Compound  Symmetry  Functional  Enthalpy of formation [eV atom⁻¹]
Cu2BeSiS4  I-4, No. 82  HSE06  -0.76